DFT results

With r2SCAN+D3(BJ), we obtain for I substituting for Se (next to 3 Ti) in TiSn2S2Se4 (P-3m1) (1 in 16) (remark: doubtful) a substitution energy of -0.16 eV.
Calculations on a Br dopant on a S site (site 1 of 2) in PtSnS₂Te₂ (P3m1) (site fraction 1/8) with vdW-DF3-opt1 (remark: doubtful: it includes the strain energy of another functional's geometry) yield a substitution energy of -0.36 eV.
With PET-OMat-S (machine-learned potential), we obtain for a Ce dopant on a Zr site in rock salt ZrN (site fraction 1/16) a substitution energy of 0.71 eV.
With rMS-RPBEl, we obtain for a Cu dopant on a Zn site in ZnAg₂SiS₄ (Pc) (site fraction 1/4) (remark: doubtful: it includes the strain energy of another functional's geometry) a substitution energy of 1.56 eV.
With GGA-PBEsol, we obtain for In substituting for Ga in CaZn3Ga (I4mm) (1 in 5) a substitution energy of 0.41 eV.
Calculations on a Zn dopant on an Al site (5-fold site) in Al₂AgPdLa (Cmme) (site fraction 1/12) with r²SCAN yield a substitution energy of 0.59 eV.
With r2SCAN+SOC, we obtain for W substituting for Rh in L12 TaRh3 (Pm-3m) (1 in 24) a substitution energy of 1.34 eV.
With PET-OMat-S+D3(BJ) (machine-learned potential), we obtain for an As dopant on a P site (site 1 of 8) in Al₃Ga₃B₂P₈ (R3m) (site fraction 1/24) a substitution energy of 0.12 eV.
With MACE-MPA-0 (machine-learned potential), we obtain for a Ni dopant on an Ir site in IrMnHf₂ (Fm3̄m) (site fraction 1/8) a substitution energy of 1.40 eV.
With vdW-DF-C09, we obtain for an In dopant on a Pb site (site 2 of 2) in Pb₂IrLiO₆ (R3) (site fraction 1/8) (remark: doubtful: it includes the strain energy of another functional's geometry) a substitution energy of -0.50 eV.
With r²SCAN, we obtain for Al substituting for Zn in AgZnGa (I4mm) (1 in 9) (remark: doubtful) a substitution energy of 0.16 eV.
With SevenNet-l3i5 (machine-learned potential), we obtain for a Ga dopant on a Hg site in HgCdMg₂Se₄ (I4̄2m) (site fraction 1/4) a substitution energy of -0.68 eV.